AlMo4GeC2 [P-6m2], in the unit cell of Nb4AlGeC2 by PBEsol -> electronic DOS in a window of about ±0.2 eV centered on the Fermi energy 0.606 states/eV per atom, arithmetic mean of the Voigt and Reuss shear moduli 79.39 GPa, VRH-averaged elastic modulus E 200.8 GPa, single-crystal elastic constant C11 243.9 GPa, single-crystal elastic constant C12 76.79 GPa, single-crystal elastic constant C13 97.92 GPa